DFT results

V_O + NH complex near the a-Al2O3/a-InGaZnO4 interface, 0.7 Å into the a-InGaZnO4 from interface 2 | r²SCAN (remark: one site in one model; shallow levels aren't counted; the passivant doesn't stay bonded at the defect; includes a wider rearrangement of the stack) | equilibrium charge state for EF = E_VBM of a-InGaZnO4 2 e | stable charge state at the CBM of amorphous InGaZnO4 0.00 e
reaction C2* → 2 C* on Al/Sc-terminated Al3Sc(111) precovered with 13.8 Al per nm², periodic surface cell of 1.16 square nanometres | RPBE//rev-vdW-DF2 (remark: not checked against measurements) | energy change of the surface reaction, each species adsorbed on its own -0.98 eV
Ta(NMe2)5 adsorbed on bare RuAl(110), not dissociated, surface concentration 1.00E14 cm-2 | r²SCAN+rVV10 (remark: at best metastable, as a reacted form is lower in r2SCAN+rVV10) | surface deformation energy 0.77 eV | distortion energy of the adsorbate, E_dist,ads 3.11 eV | interaction energy of adsorbate and substrate frozen in their adsorbed geometries -5.61 eV | nonlocal dispersion component of E_ads -1.47 eV
non-crystalline In–Ga–Zn oxide with [In]:[Ga]:[Zn] = 10:1:1, In atom (bonded to 6 O; 3.52 Å from the defect) at an O vacancy (charge 0; the missing O was bonded to 3 In; nearest metals In at 1.9 Å, In at 2.0 Å, In at 2.3 Å, In at 3.5 Å and In at 3.8 Å) | r²SCAN (remark: such values missed their lab check, which had only other elements; a learned potential made the glass; it may ionize in a larger cell) | ¹¹⁵In quadrupolar coupling constant C_Q -65 MHz | η (EFG) 0.65
gas-phase ion-pair formation e⁻ + AsH2(vinyl) → AsH(vinyl)⁺ + H⁻ + e⁻ | r²SCAN-D4//ωB97X-D3(BJ) (remark: not checked against measurements) | 0 K thermochemical threshold energy 10.43 eV
gas-phase dissociative ionization e⁻ + Si(NsBu2) → Si + NsBu2⁺ (rearranged) + 2 e⁻ | B2GP-PLYP-D3(BJ)//ωB97X-D3(BJ) (remark: not checked against measurements) | 0 K thermochemical threshold energy 8.30 eV
gas-phase reaction Co(iPr-amd)2 → Co(iPr-amd)(CH3) + CH3CH(CH3)NC(CH3)NCHCH3, iPr-amd: N,N'-diisopropylacetamidinate | optB88-vdW//PBE0-D3(BJ) (remark: the same calculation in ωB97M-V missed its lab check on main-group barriers; the saddle lies below the separated products) | enthalpy barrier at 298 K for one step 182.5 kJ mol⁻¹
O-deficient, Er-doped monoclinic ZrO2 (P21/c), 12.5% of cation sites holding Er and 3.12% of O sites empty for charge neutrality, fully relaxed, single Zr28Er4O62 SQS | r²SCAN+rVV10 | average low-frequency dielectric constant at constant strain 19.2 | smallest eigenvalue of the static εr tensor at zero strain change 16.6 | intermediate principal static dielectric constant at constant strain 19.7 | largest principal static dielectric constant at fixed strain 21.4
manganese-doped ZrO2 in the polar Pca2_1 phase, Mn on 6.25% of cation sites with compensating V_O on 3.12% of O sites, fully relaxed, single Zr30Mn2O62 SQS | HSE06 (remark: not checked against measurements) | isotropic aggregate bulk modulus, (KV + KR)/2 195 GPa | modulus of rigidity (Hill average) 94 GPa
gaseous Ga(NEtMe)3, name: tris(ethylmethylamido)gallium | ωB97M-V//ωB97X-D3(BJ) | vertical ionization potential 7.58 eV
gas-phase electron-impact dissociative ionization Ga(OH2) + e⁻ → Ga⁺ + H2O + 2e⁻ | B2GP-PLYP-D3(BJ)//ωB97X-D3(BJ) (remark: not checked against measurements) | 0 K thermochemical threshold energy 6.14 eV
cubic Y2O3, hydrogen interstitial (H_i), charge +1, C1 symmetry, atom: the defect's H, with 1 O and 3 Y as neighbours | r²SCAN | Einstein wavenumber ν̃_E in the stiffest direction with the remaining atoms held fixed 3173 cm-1 | Einstein-oscillator wavenumber ν̃_E for one atom vibrating along its second-stiffest axis in an otherwise rigid lattice 997 cm-1 | lowest principal Einstein frequency of the atom with the rest of the lattice held fixed 818 cm-1
non-crystalline In–Ga–Zn oxide with [In]:[Ga]:[Zn] = 2:1:2, O atom (neighbours Ga at 1.82 Å (which has 4 O), Ga at 1.92 Å (5 O), Zn at 1.92 Å (4 O)), non-defective cell, melt-quench realization 1, spectrum broadened by 1 eV, photon energies calibrated using the experimental ZnO peak | r²SCAN with half a core hole (remark: not checked against measurements; a learned potential made the glass) | X-ray absorption cross-section σ at O K-edge peak 1 of 2 1.16 Mb | maximum cross-section σ_max of O K-edge absorption peak 2 of 2 1.16 Mb
isolated Na⁰–P⁰ atom pair, best candidate found for the electronic ground state | scalar-relativistic r²SCAN | ε_HOMO(R = 0.35 Å) -4.55 eV | ε_HOMO(R = 0.4 Å) -4.83 eV | ε_HOMO(R = 0.45 Å) -5.35 eV | ε_HOMO(R = 0.5 Å) -5.45 eV | ε_HOMO(R = 0.6 Å) -5.69 eV | ε_HOMO(R = 0.7 Å) -5.19 eV
InGaZnO4 in the amorphous state, O atom (neighbours Ga at 1.86 Å (which has 5 O), Zn at 2.13 Å (5 O), In at 2.23 Å (6 O), In at 2.34 Å (6 O)), non-defective cell, melt-quench realization 6, spectrum broadened by 1 eV, photon energies calibrated using the experimental ZnO peak | r²SCAN with half a core hole (remark: not checked against measurements; a learned potential made the glass) | X-ray absorption cross-section σ at O K-edge peak 1 of 3 1.25 Mb | maximum cross-section σ_max of O K-edge absorption peak 2 of 3 0.70 Mb | oxygen K-edge X-ray absorption cross section at peak 3 of 3 0.54 Mb
superlattice built from repeated rutile TiO2/ZrO2 (100) bilayers, space group P2, 3 then 1 cation planes repeated, stress-free, crystal axes of the rutile prototype | PBEsol on r²SCAN+rVV10 geometries (remark: this method missed its lab check) | ε∞,aa 6.59 | clamped-ion permittivity along the b axis 6.65 | high-frequency dielectric constant along c 7.36
first intermediate in the aqueous cleavage of the Si-N bond of Si(NH2)-NH at a corner of the cage Si4(NH)6, whose other corners bear H (a cluster model of silicon nitride) by HF2⁻, 3 further explicit waters, etchant at 1 mol/L, associative path; at this point: adduct | ωB97M-V/SMD//B3LYP-D4 | Wiberg bond index of the Si–N bond to the leaving group 0.73 | net atomic charge of the silicon centre from intrinsic atomic orbitals 1.76 e | IAO charge on the leaving N -1.20 e | Wiberg bond order of the new Si–F bond 0.49
SiF2CH3(a) → SiFCH3(a) + F(a) on the W(110) facet | harmonic transition-state theory on r²SCAN+rVV10//rev-vdW-DF2 (remark: the same calculation in rev-vdW-DF2 missed its lab check on barriers) | log10(k1/s⁻¹), forward step, T = 200 °C 6.9 | log10(k1/s⁻¹), forward step, T = 300 °C 8.0 | log10(k1/s⁻¹), forward step, T = 400 °C 8.7 | log10 of the reverse rate constant in s⁻¹ at 300 °C, per site at unit coverages 8.8
gas-phase reaction Al(OMe)3 → AlH(OMe)2 + HCHO | transition-state theory on CCSD(T)//PBE0-D3(BJ) (remark: not checked against measurements; the saddle lies below the separated products) | log10(k∞/s⁻¹) at 200 °C -8.8 | log10(k∞/s⁻¹) at 300 °C -4.9 | log10(k∞/s⁻¹) at 400 °C -2.1
surface step N(CH3)2* + O* → CH3NCH2* + OH* on the (111) face of copper | harmonic transition-state theory on optB88-vdW//rev-vdW-DF2 (remark: the same calculation in rev-vdW-DF2 missed its lab check on barriers) | common logarithm of the rate constant of the forward reaction in s⁻¹ per site, at 200 °C and unit coverages 6.2 | common logarithm of the rate constant of the forward reaction in s⁻¹ per site, at 300 °C and unit coverages 7.5 | common logarithm of the rate constant of the forward reaction in s⁻¹ per site, at 400 °C and unit coverages 8.4 | log10 of the reverse rate constant in s⁻¹ at 300 °C, per site at unit coverages 2.7
wurtzite GaN in P63mc, interstitial Co, charge +2, spin 3/2, about C3v symmetry, nucleus: Ga with 4 N at 1.93 to 2.00 Å, 4.04 Å from the atom with the most spin, mean of 3 alike | HSE06 | ⁶⁹Ga quadrupolar coupling constant CQ 16.0 MHz | quadrupole asymmetry parameter 0.12 | spin density integrated over the atom's Voronoi cell 0.005 electrons | integrated s spin density inside the atomic PAW sphere 0.001 electrons | l = 1 component of the spin population in the atom's PAW sphere 0.003 electrons | integrated d spin density inside the atomic PAW sphere 0.001 electrons
OH-terminated amorphous Al2O3 (7.2 OH nm⁻²), reaction GaCl3 → GaCl2* + Cl*, 1.11 nm² periodic slab model | r²SCAN+rVV10 (remark: one patch of a glass that a learned potential made; other bonds change too; the slab has a lower form) | dTS(Ga–O) of the bond formed in the reaction 1.94 Å | dTS(Cl–Al) of the bond formed in the reaction 2.19 Å | Ga–Cl separation at the saddle point for the bond that breaks 3.23 Å | minimum possible magnitude of the transition state's imaginary frequency 28 cm-1
gas-phase reaction CH3CHO → CH3 + HCO | a collision-limit estimate on ωB97M-V//PBE0-D3(BJ) with Lindemann falloff (remark: not checked against measurements) | log10 of an upper bound on the rate constant in s⁻¹ at 300 °C, in 100 Pa of N2 -16.1
pristine monoclinic HfO2(-111), surface Hf atom (bonded to 6 O, and to O of the adsorbate; 1.3 Å below the adsorbate-free surface's top heavy atom; one of 2 alike) beside intact adsorbed HCOOH, at a coverage of 0.76/nm² | r²SCAN+rVV10 (remark: at best metastable, as a reacted form is lower) | min. Hf-O bond distance 2.10 Å | longest Hf–O bond length 2.26 Å | Hf–O bond length to the adsorbate 2.11 Å
IrAl in Pm-3m, free-standing 4.02 nm thick (110) film, 19 atomic layers | RPBE on rescaled r²SCAN geometries (remark: not checked against measurements) | energy per atom relative to the bulk crystal at 0 K 0.068 eV/atom | surface excess energy based on nominal area at 0 K 1.60 J/m^2
Si(100)-(2×1):H surface (one H per dimer atom) after substitution of F for H at 1.7 sites/nm², recoil ejection of SiF from the surface, SiF group with 3 Si–Si bonds to the solid and its Si at 1.51 Å below the outermost atom, launched as a whole along the outward normal, 1.18 nm² surface cell, T = 0 K | r²SCAN molecular dynamics (remark: not checked against measurements) | estimated final outward KE of escaped SiF following a recoil of 8.683 eV 0.37 eV | estimated final outward KE of escaped SiF following a recoil of 9.27 eV 1.12 eV
NiSi in Pnma, #62 | PBEsol on r²SCAN geometries | formation energy from the elements -0.59 eV/atom; vs experiment: formation enthalpy = -89.9 kJ/mol (298 K)
isolated Si⁰–Re⁰ atom pair, lowest state found, impact parameter b = 0, vs. Ecm | scalar-relativistic MP2 (remark: not checked against measurements) | distance of closest approach r0 at E = 300 eV 0.799 Å
LaZn2Al2 in I4/mmm, #139, relaxed using the r2SCAN functional | r²SCAN + SOC + Boltzmann transport with a constant relaxation time (remark: the same calculation in r2SCAN missed its lab check on Hall coefficients for a constant mean free path; a component's sign depends on the scattering that is assumed) | ordinary Hall coefficient R0 at 295 K in a weak field parallel to a (negative for electron-like carriers) 4.77 ×10⁻¹⁰ m³/C | ordinary Hall resistivity per unit field ρH/B at 295 K for weak B along c (negative for electron-like conduction) -0.078 ×10⁻¹⁰ m³/C | low-field ordinary Hall constant at 295 K, averaged over field directions (positive if hole-like) 3.15 ×10⁻¹⁰ m³/C
gaseous Nb(NH2), name: amidoniobium | binary-encounter-Bethe (BEB) theory on Hartree-Fock orbitals with an ωB97M-V threshold (remark: not checked against measurements; Hartree-Fock's electronic state may differ from DFT's) | total EI cross section (8 eV) 0.497 Å² | total EI cross section (10 eV) 1.45 Å² | total EI cross section (12 eV) 2.56 Å² | total EI cross section (15 eV) 3.98 Å² | total EI cross section (20 eV) 5.85 Å² | total EI cross section (30 eV) 7.86 Å²
gas-phase dissociative ionization e⁻ + InMe3(OH2) → InMe2(OH2) + CH3⁺ + 2 e⁻ | B2GP-PLYP-D3(BJ)//ωB97X-D3(BJ) (remark: not checked against measurements) | 0 K thermochemical threshold energy 12.51 eV
reaction TaBr5* + AlI2* → TaBr4* + AlBrI2* on the Al-terminated Al3Ta(110) surface | r²SCAN+rVV10//rev-vdW-DF2 (remark: the same calculation in rev-vdW-DF2 missed its lab check; close to its periodic image, so may depend on the cell's size) | ETS − EIS, with the reactants adsorbed separately as the initial state 0.16 eV